Calculated properties

TiNbB4 (P6/mmm), (0001) surface by DFT (r2SCAN) → NH3 adsorption energy ΔE_ads in the molecular state from r2SCAN -1.05 eV
AlAsO4 (I-4) by hybrid DFT (HSE06) → calculated VBM–CBM gap 6.61 eV